DFT results

With r2SCAN meta-GGA, we obtain for Sc₂Te [I4/mmm] (biaxial ε_∥ = -3%, (001) plane) a strain component in the direction normal to (001) of 2.239 %. With HISS, we obtain for Ca3LaFe4C4 [I4mm] a calculated E_g of 0.00 eV. With PET-OMat-S+D3(BJ) (machine-learned potential), we obtain for indium sulphide [C2/m] (biaxial ε_∥ = +1%, (001) plane) an E_strain of 1.430 meV atom⁻¹ and a direction-averaged in-plane stress σ_ip (positive for tension) of 0.982 GPa. Calculations on Pt₅Ge [P-1] with r2SCAN meta-GGA yield a V/N of 15.4 Å³/atom. With GGA-PBEsol, we obtain for Sn₅GeSi₃C₃ [Cm] (biaxial ε_∥ = +2%, (010) plane) (remark: without LO-TO splitting) a highest optical phonon frequency at Γ of 547 1/cm. With HSE06 hybrid DFT, we obtain for anosovite-type tritantalum pentanitride a calculated smallest direct gap of 2.450 eV. Calculations on SnZrYC [P-3m1] with HSEsol yield a density of electronic states g(E) within roughly 0.2 eV on either side of the Fermi level of 0.317 states/eV per atom. With r2SCAN+rVV10, we obtain for AlFeMnW [F-43m] (biaxial ε_∥ = -1%, (001) plane) a calculated E_g of 0.00 eV. With GGA-PBEsol, we obtain for VRu2 [Immm] (+1.6% biaxial strain in the (100) plane, other dimensions held) a lowest Γ-point phonon frequency excluding acoustic modes (imaginary reported as negative) of 75.96 1/cm. Calculations on Mg2La [Fd-3m] with GGA-PBEsol yield a lowest Γ-point phonon frequency excluding acoustic modes (imaginary reported as negative) of 59.21 1/cm. Calculations on BiBaPO₆ [P312] with r2SCAN meta-GGA yield a calculated E_g of 1.96 eV. Calculations on BaCaMg2 [C2/m] with GGA-PBEsol yield a lattice parameter a of 8.310 angstrom, a cell length b of 8.318 angstrom, a c of 3.987 angstrom, a mass density of 2.724 g cm⁻³, a mean distance to the closest neighbouring atom of 3.551 angstrom and a mean separation ⟨d⟩ between barium and its 14 closest neighbors of 3.787 angstrom. With GW (G₀W₀@HSE06), we obtain for BaZrF6 [Cmme] (+3% biaxial strain in the (001) plane) a calculated smallest direct gap of 10.97 eV. With r2SCAN+SOC, we obtain for Pb₂Ir₄Cu₃ [P-3m1] a V/N of 15.8 Å³/atom. Calculations on AuK₅O₂S [P4/mmm] with HSE03+SOC yield a m_e* of 0.90 m_0. Calculations on Hf₂La₄Ca₂ON [I4/mmm] with GGA-PBEsol yield a density of electronic states g(E) within roughly 0.2 eV on either side of the Fermi level of 1.191 states/eV per atom, a Hill shear modulus of 33.71 GPa, a Young's modulus E in the Hill approximation of 85.64 GPa, an elastic stiffness constant C11 of 110.2 GPa, an elastic stiffness constant C12 of 40.03 GPa and an elastic stiffness constant C13 of 40.03 GPa.